Calculated properties

monoclinic Ga<sub>4</sub>Al<sub>2</sub>AsSb<sub>5</sub> (space group No. 5), ε<sub>biax</sub> = -0.5% in the (001) plane
functional: DFT (PBEsol)
hole mass (harmonic mean over directions): 0.092 m_e
energy relative to the unstrained cell: 0.528 meV/atom
mean in-plane stress, positive in tension: -0.524 GPa

monoclinic K<sub>2</sub>PdMg<sub>2</sub>Cl<sub>8</sub> (space group No. 12)
functional: r2SCAN meta-GGA
remark: doubtful
hole mass (harmonic mean over directions): 4.162 m_e